Formula & Space group & Case & Theory & Remark & Result \\
\hline
zinc telluride (ZnTe) & P6422 & -2.4% biaxial strain in the (11-20) plane & SevenNet-0+D3(BJ) (machine-learned potential) & - & E_strain 6.750 meV/atom; mean in-plane stress (negative in compression) -1.806 GPa \\
digallium triselenide (Ga2Se3) & I41md & -1.2% biaxial strain in the (001) plane & PBEsol & - & E_strain 1.863 meV/atom; mean in-plane stress (negative in compression) -0.927 GPa \\
SiGe & R-3m & +1% biaxial strain in the (11-20) plane & Tersoff (force field) & - & E_strain 2.438 meV/atom; mean in-plane stress (negative in compression) 1.809 GPa \\
Hf2SnS2Se4 & P3m1 & +3% biaxial strain in the (0001) plane, other dimensions held & optB86b-vdW & - & E_strain 18.57 meV/atom; mean in-plane stress (negative in compression) 3.900 GPa \\
zinc-blende aluminum arsenide & F-43m & +1.5% uniaxial strain along [110] & LAK & - & E_strain 1.991 meV/atom; uniaxial stress (tension positive) 1.799 GPa \\
KLuSe2 & P-3m1 & -2% biaxial strain in the (10-10) plane & PET-MAD-S 1.6 (machine-learned potential) & - & E_strain 6.053 meV/atom; mean in-plane stress (negative in compression) -1.807 GPa \\
Zn2Y2Cu2As3P & Cm & -1% biaxial strain in the (001) plane & PET-OMAD-S (machine-learned potential) & - & E_strain 1.034 meV/atom; mean in-plane stress (negative in compression) -0.927 GPa \\
inverse Heusler Mn2FeGa & F-43m & -3% biaxial strain in the (001) plane & HSE12 & doubtful & E_strain 3.726 meV/atom; mean in-plane stress (negative in compression) -0.835 GPa \\
AgTlTe & Pnma & -0.8% biaxial strain in the (001) plane & PET-OMat-S (machine-learned potential) & - & E_strain 0.391 meV/atom; mean in-plane stress (negative in compression) -0.275 GPa \\
SnSSe & I41md & +1.5% uniaxial strain along [110] & PBEsol & - & E_strain 0.762 meV/atom; uniaxial stress (tension positive) 0.666 GPa \\
Cu2CdSnSe3Te & Cm & -0.5% biaxial strain in the (010) plane & PBEsol & - & E_strain 0.389 meV/atom; mean in-plane stress (negative in compression) -0.484 GPa \\
MgHgBeS3 & Imm2 & -1.5% biaxial strain in the (001) plane & PBEsol & - & E_strain 2.113 meV/atom; mean in-plane stress (negative in compression) -1.133 GPa \\
InAl2P3 & I-4m2 & +2% uniaxial strain along [001] & LDA & - & E_strain 2.041 meV/atom; uniaxial stress (tension positive) 1.537 GPa \\
Sr2TeI2 & P-3m1 & +1% biaxial strain in the (0001) plane & LDA & - & E_strain 0.717 meV/atom; mean in-plane stress (negative in compression) 0.347 GPa \\
silver aluminium selenide (AgAlSe2) & P3m1 & -0.5% biaxial strain in the (0001) plane & r²SCAN & - & E_strain 0.481 meV/atom; mean in-plane stress (negative in compression) -0.680 GPa \\
BeCdSe2 & Cm & -1.5% biaxial strain in the (010) plane & PET-OMat-S (machine-learned potential) & - & E_strain 3.642 meV/atom; mean in-plane stress (negative in compression) -1.722 GPa \\
LaNiAl4Ge2 & R-3m & +1% biaxial strain in the (0001) plane & MACE-MPA-0 (machine-learned potential) & - & E_strain 1.552 meV/atom; mean in-plane stress (negative in compression) 1.242 GPa \\
Te2Se & R3m & +1.2% biaxial strain in the (0001) plane & PET-OMAD-S+D3(BJ) (machine-learned potential) & - & E_strain 0.981 meV/atom; mean in-plane stress (negative in compression) 0.474 GPa \\
MgO2 & Pa-3 & -3% biaxial strain in the (001) plane & PBEsol & - & E_strain 16.35 meV/atom; mean in-plane stress (negative in compression) -9.692 GPa \\
Ta6Te3S & Amm2 & -3% uniaxial strain along [010] & HSE06+D3(BJ) & doubtful & E_strain 14.72 meV/atom \\
tetragonal scheelite BiVO4 & I41/a & -2% biaxial strain in the (001) plane & r2SCAN+D3(BJ)-ATM & - & E_strain 7.787 meV/atom; mean in-plane stress (negative in compression) -5.043 GPa \\
HfAuAl & F-43m & +1% biaxial strain in the (001) plane, other dimensions held & PET-OMAD-S (machine-learned potential) & - & E_strain 3.854 meV/atom; mean in-plane stress (negative in compression) 3.030 GPa \\
chalcopyrite ZnGeP2 & I-42d & -1.5% biaxial strain in the (001) plane, other dimensions held & PBEsol & - & E_strain 5.446 meV/atom; mean in-plane stress (negative in compression) -3.055 GPa \\
YBS3 & C2/m & +2.25% biaxial strain in the (001) plane & PET-OMAD-S (machine-learned potential) & - & E_strain 6.916 meV/atom; mean in-plane stress (negative in compression) 2.529 GPa \\
scandium sesquisulfide (Sc2S3) & R-3c & +1.6% biaxial strain in the (11-20) plane & PBEsol & - & E_strain 3.976 meV/atom; mean in-plane stress (negative in compression) 1.934 GPa \\
Al2NP & Pmn21 & +1.5% biaxial strain in the (001) plane & TPSS & - & E_strain 5.803 meV/atom; mean in-plane stress (negative in compression) 4.146 GPa \\
MoPt3 & Pmmn & +1.6% biaxial strain in the (100) plane, other dimensions held & PET-OMat-S (machine-learned potential) & - & E_strain 13.71 meV/atom; mean in-plane stress (negative in compression) 8.496 GPa \\
AlCu & P6/mmm & +2.4% uniaxial strain along [1-100] & HSEsol & doubtful & E_strain 2.357 meV/atom \\
ScInN2 & P3m1 & -1.5% uniaxial strain along [1-100] & PET-OMat-S (machine-learned potential) & - & E_strain 1.527 meV/atom; uniaxial stress (tension positive) -2.135 GPa \\
CsKAgSb & P21/m & -1.2% biaxial strain in the (001) plane & PBEsol & - & E_strain 0.615 meV/atom; mean in-plane stress (negative in compression) -0.223 GPa \\
MnNi3Ga2 & P-3m1 & -0.75% biaxial strain in the (0001) plane & SevenNet-0 (machine-learned potential) & - & E_strain 1.211 meV/atom; mean in-plane stress (negative in compression) -2.134 GPa \\
beta-gallium(II) sulfide & - & +1.2% shear strain between [1-100] and [0001] & LDA & - & E_strain 0.118 meV/atom; shearing stress (τ) 0.152 GPa \\